Simulation summary

At the r2SCAN meta-GGA level, Mg4PdPt2Au in R-3m shows a Pd 4d PDOS at EF (states/eV/Pd atom) of 0.18, a Pt 5d PDOS at EF (states/eV/Pt atom) of 0.23 and an Au 5d PDOS at EF (states/eV/Au atom) of 0.071.
According to r2SCAN meta-GGA, Ga3Na3GeO8 in R-3m has a sodium electric field gradient (Vzz) of -1.38 ×10²¹ V/m², an EFG asymmetry parameter η at the Na site of 0.50, a magnitude of the Na quadrupole coupling constant of 3.46 MHz, a highest pure quadrupole resonance frequency of sodium of 1.80 MHz, a gallium electric field gradient (Vzz) of 3.43 ×10²¹ V/m² and an EFG asymmetry parameter η at the Ga site of 0.22.
According to r2SCAN meta-GGA, LuLa2S3 in P-3m1 has a volume per atom of 23.3 Å3/atom.
According to r2SCAN+U, Ca4MnO5 in I4/m has a magnitude of the Mn quadrupole coupling constant of 18.0 MHz and a highest pure quadrupole resonance frequency of manganese of 5.40 MHz.
At the r2SCAN+rVV10 level, C16H14N2O4Pb in C2/c shows an electron DOS effective mass of 9.4 m0, a Nc at 300 K of 7.2e+20 cm^-3, a spacing of the two lowest CBs of 0.00 eV, an effective mass of holes of 4.7 m0, a mdh* of 5.5 m0 and a valence-band effective DOS at 300 K of 3.3e+20 cm^-3.
According to r2SCAN meta-GGA, Al2Nb5Sb in I4/mcm has a magnitude of the Sb quadrupole coupling constant of 99.4 MHz and a highest pure quadrupole resonance frequency of antimony of 29.8 MHz.
According to r2SCAN+U, NpCoNi2O8 in Cmmm has a dNN(Co–O) of 1.85 angstrom, a dNN(Ni–O) of 1.94 angstrom and a dNN(Np–O) of 1.98 angstrom.
According to r2SCAN+rVV10, C20H16N2O8 in P-1 has a dNN(H–O) of 1.01 angstrom, a dNN(C–H) of 1.08 angstrom, a dNN(C–O) of 1.22 angstrom and a dNN(C–N) of 1.34 angstrom.